Computed values

Q: What does r²SCAN give for tetragonal CuCoTi6 (space group I4/mmm)?
A: The E_form is -0.09 eV per atom.

Q: What does SevenNet-0 (machine-learned potential) give for tetragonal Fe4USi4 (space group I4/m) (remark: not the ground state)?
A: The E_form is -0.46 eV per atom.